DFT results

Ba₃Si₂As₄ in C2/c | DFT-HSE06 | closest atom–atom distance: 2.354 angstrom
Au3O4 in P21/c | DFT-r2SCAN | closest atom–atom distance: 2.023 angstrom
Cr₄Mo in I4/m, (101) face, 10.6 Å film | DFT-r2SCAN (remark: doubtful) | closest atom–atom distance: 2.261 angstrom
SnPbSTe in P2₁/m | DFT-HSE06 | closest atom–atom distance: 2.709 angstrom